compound & symmetry & case & functional & result \\
\hline
LiCuMgSiS4 & P21 & - & r2SCAN & bulk modulus 60 GPa \\
trigonal Nb4S9 & #156 & - & r2SCAN+rVV10 & energy of formation -1.03 eV per atom \\
tetragonal Os2Sc3BaGe & #129 & - & r2SCAN & shear modulus 34 GPa; Young's modulus 88 GPa \\
orthorhombic BeZnO2 & #29 & - & r2SCAN & calculated band gap 3.45 eV \\
orthorhombic SnIn2Pd2Rh4Mn3 & #59 & (001)-oriented surface, slab: large & RPBE & adsorption energy of O by RPBE 0.88 eV; adsorption energy of CO by RPBE -0.81 eV; adsorption energy of O less that of CO by RPBE 1.68 eV \\
hexagonal ZnCo9Ge2 & #194 & - & r2SCAN & energy of formation 0.04 eV per atom \\
trigonal VLiSiS3 & #162 & - & r2SCAN+rVV10 & shear modulus 39 GPa; Young's modulus 95 GPa \\
orthorhombic Mo8Ta3N18 & #38 & - & r2SCAN & energy of formation -0.67 eV per atom \\